Computed values

amorphous In-Ga-Zn-O (In:Ga:Zn = 2:3:1), In atom (bonded to 6 O; 3.74 Å from the defect) at an O vacancy (charge +2; the missing O was bonded to 2 In and 2 Ga; nearest metals Ga at 2.4 Å, In at 2.5 Å, Ga at 2.6 Å, In at 2.9 Å and In at 3.6 Å) by LAK on r²SCAN geometries (remark: such values missed their lab check, which had only other elements; a learned potential made the glass; the sign means little, as η is near 1) -> quadrupole coupling C_Q of ¹¹⁵In 291 MHz
amorphous In-Ga oxide (In:Ga = 3:1), In atom (bonded to 5 O; to 6 O without the defect; 2.82 Å from the defect) at an O vacancy (charge +2; the missing O was bonded to 3 In and 1 Ga; nearest metals Ga at 2.0 Å, In at 2.3 Å, In at 2.7 Å, In at 2.8 Å and In at 3.1 Å) by r²SCAN (remark: such values missed their lab check, which had only other elements; a learned potential made the glass) -> quadrupole coupling C_Q of ¹¹⁵In -333 MHz, field-gradient asymmetry η 0.84
amorphous indium zinc oxide with an atomic In:Zn ratio of 2:1, In atom (bonded to 6 O; 3.50 Å from the defect) at an O vacancy holding two H (charge +2; as one H on metal and a hydroxyl; the missing O was bonded to 1 In and 2 Zn; nearest metals Zn at 1.7 Å, In at 2.1 Å, Zn at 2.5 Å, In at 3.4 Å and In at 3.5 Å) by HSE06 on r²SCAN geometries (remark: such values missed their lab check, which had only other elements; a learned potential made the glass) -> quadrupole coupling C_Q of ¹¹⁵In -144 MHz
amorphous In-Ga-Zn-O (In:Ga:Zn = 3:1:1), In atom (bonded to 5 O; 3.98 Å from the defect) at interstitial H (charge -1; as H on metal; nearest metals Zn at 1.6 Å, In at 2.0 Å, In at 2.7 Å, Ga at 3.1 Å and In at 3.4 Å) by LAK on r²SCAN geometries (remark: such values missed their lab check, which had only other elements; a learned potential made the glass; usually not the lowest form at this charge) -> quadrupole coupling C_Q of ¹¹⁵In 314 MHz
amorphous In-Ga-Zn oxide (In:Ga:Zn = 10:1:1), In atom (bonded to 5 O; 3.89 Å from the defect) at interstitial H (charge -1; as H on metal; nearest metals Zn at 1.9 Å, Ga at 2.0 Å, In at 2.1 Å, In at 3.1 Å and In at 3.1 Å) by HSE06 on r²SCAN geometries (remark: such values missed their lab check, which had only other elements; a learned potential made the glass; usually not the lowest form at this charge) -> quadrupole coupling C_Q of ¹¹⁵In -164 MHz
amorphous In-Ga-Zn-O (In:Ga:Zn = 2:1:3), In atom (bonded to 6 O at 2.09 to 2.52 Å), pristine, quenched model 3 by r²SCAN (remark: such values missed their lab check, which had only other elements; a learned potential made the glass) -> quadrupole coupling C_Q of ¹¹⁵In 211 MHz, field-gradient asymmetry η 0.60
amorphous In-Ga-Zn oxide (In:Ga:Zn = 4:1:1), In atom (bonded to 5 O; to 6 O without the defect; 2.16 Å from the defect) at an O vacancy with one H 2.9 Å away (charge -1; as H on metal; the missing O was bonded to 3 In and 1 Zn; the metals nearest to the vacant site are In at 1.9 Å, In at 2.1 Å, Zn at 2.2 Å, In at 2.2 Å and In at 3.6 Å) by HSE06 on r²SCAN geometries (remark: such values missed their lab check, which had only other elements; a learned potential made the glass; it may ionize in a larger cell; metals trap two of the electrons, and in HSE06 such forms are almost never as stable as charge +1; the sign means little, as η is near 1) -> quadrupole coupling C_Q of ¹¹⁵In 150 MHz
amorphous In-Ga-Zn-O (In:Ga:Zn = 3:2:1), In atom (neighbours O at 2.05, 2.11, 2.11, 2.22 and 2.26 Å; nearest metal Ga at 2.91 Å; 2.28 Å from the defect) at an O vacancy (charge +2; the missing O was bonded to 1 In and 2 Ga; nearest metals In at 2.3 Å, Ga at 2.3 Å, Ga at 2.4 Å, In at 2.9 Å and In at 3.4 Å) by LAK on r²SCAN geometries (remark: such values missed their lab check, which had only other elements; a learned potential made the glass; includes a lasting rearrangement of the glass; the sign means little, as η is near 1) -> quadrupole coupling C_Q of ¹¹⁵In -256 MHz, field-gradient asymmetry η 0.97
amorphous In-Ga-Zn-O (In:Ga:Zn = 1:2:1), In atom (bonded to 6 O; 3.04 Å from the defect) at interstitial H (charge +1; as a hydroxyl; nearest metals Ga at 2.3 Å, Ga at 2.6 Å, In at 2.7 Å, Ga at 2.8 Å and In at 3.0 Å) by LAK on r²SCAN geometries (remark: such values missed their lab check, which had only other elements; a learned potential made the glass) -> quadrupole coupling C_Q of ¹¹⁵In -177 MHz
amorphous indium zinc oxide with an atomic In:Zn ratio of 5:1, In atom (bonded to 5 O and 1 H; to 6 O without the defect; 1.90 Å from the defect) at interstitial H (charge -1; as H on metal; nearest metals Zn at 1.7 Å, In at 1.9 Å, In at 2.3 Å, In at 3.1 Å and In at 3.4 Å) by HSE06 on r²SCAN geometries (remark: such values missed their lab check, which had only other elements; a learned potential made the glass; usually not the lowest form at this charge) -> quadrupole coupling C_Q of ¹¹⁵In 270 MHz
amorphous InGaZnO4 of low density (4.75 g/cm³), In atom (bonded to 5 O; 3.85 Å from the defect) at an O vacancy with one H 4.1 Å away (charge +1; as H on metal; the missing O was bonded to 2 Ga and 1 Zn; the metals nearest to the vacant site are Zn at 2.0 Å, Ga at 2.5 Å, Ga at 3.3 Å, In at 3.6 Å and In at 3.7 Å) by HSE06 on r²SCAN geometries (remark: such values missed their lab check, which had only other elements; a learned potential made the glass; includes a lasting rearrangement of the glass) -> quadrupole coupling C_Q of ¹¹⁵In 224 MHz
amorphous In-Ga-Zn-O (In:Ga:Zn = 5:1:6), In atom (with a share of the trapped electrons; neighbours O at 2.14, 2.19, 2.23 and 2.35 Å; nearest metal Zn at 2.53 Å; 2.51 Å from the defect) at interstitial H (charge -1; as a hydroxyl; nearest metals Zn at 2.3 Å, Zn at 2.4 Å, Zn at 2.5 Å, In at 2.5 Å and Zn at 2.8 Å) by HSE06 on r²SCAN geometries (remark: such values missed their lab check, which had only other elements; a learned potential made the glass; it may ionize in a larger cell; metals trap two of the electrons, and in HSE06 such forms are almost never as stable as charge +1) -> quadrupole coupling C_Q of ¹¹⁵In -395 MHz, field-gradient asymmetry η 0.72
amorphous indium gallium oxide with an atomic In:Ga ratio of 2:1, In atom (bonded to 6 O; 3.43 Å from the defect) at an O vacancy (charge +2; the missing O was bonded to 3 In; nearest metals In at 2.2 Å, In at 2.3 Å, In at 2.5 Å, In at 3.4 Å and In at 3.4 Å) by r²SCAN (remark: such values missed their lab check, which had only other elements; a learned potential made the glass) -> quadrupole coupling C_Q of ¹¹⁵In -232 MHz, field-gradient asymmetry η 0.79
glassy In2O3, In atom (bonded to 4 O and 1 H; to 5 O without the defect; 2.39 Å from the defect) at an O vacancy holding two H (charge +2; as one H on metal and a hydroxyl; the missing O was bonded to 4 In; nearest metals In at 2.0 Å, In at 2.3 Å, In at 2.4 Å, In at 2.9 Å and In at 4.0 Å) by r²SCAN (remark: such values missed their lab check, which had only other elements; a learned potential made the glass) -> quadrupole coupling C_Q of ¹¹⁵In -177 MHz, field-gradient asymmetry η 0.32
amorphous In-Ga-Zn-O (In:Ga:Zn = 1:1:2), In atom (bonded to 5 O; to 6 O without the defect; 2.77 Å from the defect) at an O vacancy (charge +2; the missing O was bonded to 2 In, 1 Ga and 1 Zn; nearest metals In at 2.3 Å, Zn at 2.5 Å, Ga at 2.8 Å, In at 2.8 Å and Ga at 3.0 Å) by r²SCAN (remark: such values missed their lab check, which had only other elements; a learned potential made the glass) -> quadrupole coupling C_Q of ¹¹⁵In 365 MHz, field-gradient asymmetry η 0.36
amorphous In-Zn oxide (In:Zn = 1:1), In atom (bonded to 6 O; 3.81 Å from the defect) at an O vacancy with one H 4.6 Å away (charge -1; as H on metal; the missing O was bonded to 3 In and 1 Zn; the metals nearest to the vacant site are In at 1.7 Å, In at 2.3 Å, In at 2.5 Å, In at 2.5 Å and Zn at 3.5 Å) by LAK on r²SCAN geometries (remark: such values missed their lab check, which had only other elements; a learned potential made the glass; it may ionize in a larger cell; metals trap two of the electrons, and in HSE06 such forms are almost never as stable as charge +1) -> quadrupole coupling C_Q of ¹¹⁵In 228 MHz